formula	case	method	remark	result
gas-phase reaction AlH2(CH3) → Al(CH3) + H2	-	RPBE//PBE0-D3(BJ)	the same calculation in ωB97M-V missed its lab check on main-group barriers	activation enthalpy at 298 K (one step) 246.1 kJ/mol
gas-phase reaction Nb(OiPr)5 + H2O → Nb(OH)(OiPr)4 + iPrOH	-	r²SCAN-D4//PBE0-D3(BJ)	not checked against measurements; the saddle lies below the separated products; the reactants first form a complex; the barrier from the reactants' complex may be much higher	activation enthalpy at 298 K (one step, from separated reactants) -29.3 kJ/mol
the gas-phase reaction PtO2 → Pt + O2	-	ωB97M-V//PBE0-D3(BJ)	this method missed its lab check on main-group barriers; unsure, as CCSD(T) disagrees; spin-contaminated	activation enthalpy at 298 K (one step) 335.7 kJ/mol
gas-phase reaction Hf(MeCp)2(CH3)2 + Si(OH)2(OSiH3)2 → Hf(OSi(OH)(OSiH3)2)(MeCp)(CH3)2 + MeCpH	second reactant: a molecular model of a geminal silanol; surface modeled: silica; MeCpH: 1-methylcyclopentadiene	PBE0-D3(BJ)//ωB97X-D3(BJ)	not checked against measurements; part of the path wasn't followed, so the barrier may be higher	activation enthalpy at 298 K (from separated reactants, singlet path) 40.3 kJ/mol
gas-phase reaction LaCp3 + H2O → LaCp2(OH) + CpH	-	CCSD(T)//PBE0-D3(BJ)	not checked against measurements; the saddle lies below the separated products; the barrier from the reactants' complex may be much higher	activation enthalpy at 298 K (one step, from separated reactants) 36.7 kJ/mol
gas-phase reaction AlHMe2 + NH3 → AlMe2(NH2) + H2	-	ωB97M(2)//PBE0-D3(BJ)	not checked against measurements; the barrier from the reactants' complex may be much higher	activation enthalpy at 298 K (one step, from separated reactants) 6.9 kJ/mol
gas-phase protolysis Pt(CH3)3Cp + CH3OH → Pt(CH3O)(CH3)2Cp + CH4	-	ωB97M-V//ωB97X-D3(BJ)	this method missed its lab check on activation energies	activation enthalpy at 298 K (from separated reactants, singlet path) 182.1 kJ/mol
gas-phase reaction Al(CH3)ClF → AlCl + CH3F	-	ωB97M(2)//PBE0-D3(BJ)	the same calculation in ωB97M-V missed its lab check on main-group barriers; the program warned about an electronic state	activation enthalpy at 298 K (one step) 438.8 kJ/mol
gas-phase reaction V(OiPr)4 → V(OH)(OiPr)3 + propene	-	PBE0-D3(BJ)	not checked against measurements	activation enthalpy at 298 K (one step) 243.2 kJ/mol; activation entropy at 298 K and 1 bar (one step) 11 J/(mol K)
gas-phase reaction Si(iPr)4 → SiH(iPr)3 + propene	-	ωB97M-V//PBE0-D3(BJ)	not checked against measurements	activation enthalpy at 298 K (one step) 361.3 kJ/mol; Gibbs energy of activation at 298 K and 1 bar (one step) 361 kJ/mol; Gibbs energy of activation at 500 K and 1 bar (one step) 359 kJ/mol; Gibbs energy of activation at 700 K and 1 bar (one step) 357 kJ/mol
gas-phase reaction CH3C(NH)NH2 → CH3CN + NH3	-	optB88-vdW//PBE0-D3(BJ)	the same calculation in ωB97M-V missed its lab check on main-group barriers	activation enthalpy at 298 K (one step) 246.6 kJ/mol
the gas-phase reaction BH2F → BF + H2	-	r²SCAN-D4//PBE0-D3(BJ)	the same calculation in ωB97M-V missed its lab check on main-group barriers	activation enthalpy at 298 K (one step) 379.6 kJ/mol
the gas-phase reaction Hf(OMe)3(OiPr) → HfH(OMe)3 + Me2CO	-	r²SCAN-D4//PBE0-D3(BJ)	not checked against measurements; the saddle lies below the separated products	activation enthalpy at 298 K (one step) 175.0 kJ/mol
gas-phase reaction MoHF4 → MoF3 + HF	-	PBE0-D3(BJ)	not checked against measurements; the products need a change of spin	activation enthalpy at 298 K (one step) 152.5 kJ/mol; activation entropy at 298 K and 1 bar (one step) 9 J/(mol K)
MoO$_{2}$I$_{2}$ + H$_{2}$ → Mo(OH)$_{2}$I$_{2}$ (addition, gas phase)	-	PBE0-D3(BJ)//ωB97X-D3(BJ)	not checked against measurements	activation enthalpy at 298 K (from separated reactants, singlet path) 198.0 kJ/mol
gas-phase reaction BaCp2 + H2O → BaCp(OH) + CpH	-	ωB97M-V//PBE0-D3(BJ)	not checked against measurements; the saddle lies below the separated products; the barrier from the reactants' complex may be much higher	activation enthalpy at 298 K (one step, from separated reactants) 24.8 kJ/mol; Gibbs energy of activation at 298 K and 1 bar (one step, from separated reactants) 68 kJ/mol; Gibbs energy of activation at 500 K and 1 bar (one step, from separated reactants) 99 kJ/mol; Gibbs energy of activation at 700 K and 1 bar (one step, from separated reactants) 129 kJ/mol
the gas-phase protolysis CoCp(CO)2 + N2H4 → Co(NH2NH)(CO)2 + CpH	-	PBE0-D3(BJ)//ωB97X-D3(BJ)	the same calculation in ωB97M-V missed its lab check on activation energies	activation enthalpy at 298 K (from separated reactants, singlet path) 132.9 kJ/mol
gas-phase reaction SiH2F2 → SiF2 + H2	-	rev-vdW-DF2//PBE0-D3(BJ)	the same calculation in ωB97M-V missed its lab check on main-group barriers	activation enthalpy at 298 K (one step) 316.7 kJ/mol
gas-phase reaction WF6 + HOSiH2OSiH2OH → W(OSiH2OSiH2OH)F5 + HF	path: proton relay through the neighboring OH; second reactant: a molecular model of a pair of neighbouring silanols; surface modeled: silica	PW6B95-D3(BJ)//ωB97X-D3(BJ)	not checked against measurements; the direct proton transfer may be lower	activation enthalpy at 298 K (from separated reactants, singlet path) 47.4 kJ/mol
the gas-phase protolysis WOCl4 + N2H4 → WO(NH2NH)Cl3 + HCl	-	ωB97M-V//ωB97X-D3(BJ)	this method missed its lab check on activation energies	activation enthalpy at 298 K (from separated reactants, singlet path) -20.2 kJ/mol
the gas-phase reaction Ru(acac)2(cod) + H2 → RuH(acac)(cod) + Hacac	acac: acetylacetonato, cod: 1,5-cyclooctadiene	r²SCAN-D4//ωB97M-V	not checked against measurements; oxidative addition wasn't searched	activation enthalpy at 298 K (one step, from separated reactants) 90.3 kJ/mol
oxidative addition reaction Ni(PF$_{3}$)$_{3}$ + NH$_{3}$ → NiH(NH$_{2}$)(PF$_{3}$)$_{3}$ in the gas phase	-	PW6B95-D3(BJ)//ωB97X-D3(BJ)	the same calculation in ωB97M-V missed its lab check on activation energies	activation enthalpy at 298 K (from separated reactants, triplet path) 257.8 kJ/mol
gas-phase reaction RuCpEt(CO)2 + SiH4 → RuCpH(CO)2 + SiH3Et	-	r²SCAN-D4//ωB97M-V	not checked against measurements; the program warned about an electronic state; oxidative addition wasn't searched	activation enthalpy at 298 K (one step, from separated reactants) 291.6 kJ/mol
the gas-phase reaction Sn(NEtMe)4 + HF → SnF(NEtMe)3 + HNEtMe	-	ωB97M(2)//PBE0-D3(BJ)	not checked against measurements; the reactants first form a complex; the barrier from the reactants' complex may be much higher	activation enthalpy at 298 K (one step, from separated reactants) -53.7 kJ/mol
gas-phase reaction AsH2(tBu) + H2O → AsH(tBu)(OH) + H2	-	ωB97M(2)//PBE0-D3(BJ)	not checked against measurements; the barrier from the reactants' complex may be much higher	activation enthalpy at 298 K (one step, from separated reactants) 232.9 kJ/mol
gas-phase reaction SnMe(NMe2)3 → SnHMe(NMe2)2 + MeN=CH2	-	ωB97M-V//PBE0-D3(BJ)	not checked against measurements	activation enthalpy at 298 K (one step) 238.7 kJ/mol; Gibbs energy of activation at 298 K and 1 bar (one step) 242 kJ/mol; Gibbs energy of activation at 500 K and 1 bar (one step) 242 kJ/mol; Gibbs energy of activation at 700 K and 1 bar (one step) 242 kJ/mol
the gas-phase reaction PtMe2(cod) + NH3 → PtMe(NH2)(cod) + CH4	cod: 1,5-cyclooctadiene	ωB97M(2)//PBE0-D3(BJ)	not checked against measurements; the barrier from the reactants' complex may be much higher	activation enthalpy at 298 K (one step, from separated reactants) 156.1 kJ/mol
gas-phase reaction Sn(tBu)(NMe2)3 + H2O → Sn(NMe2)3(OH) + isobutane	-	PBE0-D3(BJ)	not checked against measurements; the barrier from the reactants' complex may be much higher	activation enthalpy at 298 K (one step, from separated reactants) 144.5 kJ/mol; activation entropy at 298 K and 1 bar (one step, from separated reactants) -161 J/(mol K)
gas-phase reaction Al(dmap)I2 → Al(CH3N(CH2)CH2CH(CH3)O)I + HI	dmap: 1-dimethylamino-2-propoxide	r²SCAN+rVV10//PBE0-D3(BJ)	the same calculation in ωB97M-V missed its lab check on main-group barriers; the saddle lies below the separated products; a bond opens before this saddle, over an unknown barrier	activation enthalpy at 298 K (one step) 257.0 kJ/mol
gas-phase reaction TiEt4 + NH3 → TiEt3(NH2) + C2H6	-	ωB97M(2)//PBE0-D3(BJ)	not checked against measurements; the barrier from the reactants' complex may be much higher	activation enthalpy at 298 K (one step, from separated reactants) 42.4 kJ/mol
gas-phase oxidative addition NbCp(CO)3 + Si2H6 → Nb(SiH3)2Cp(CO)3	-	ωB97M-V//ωB97X-D3(BJ)	this method missed its lab check on activation energies	activation enthalpy at 298 K (from separated reactants, singlet path) -19.0 kJ/mol
gas-phase reaction B(iPr)3 → BH(iPr)2 + propene	-	CCSD(T)//PBE0-D3(BJ)	the same calculation in ωB97M-V missed its lab check	activation enthalpy at 298 K (one step) 130.5 kJ/mol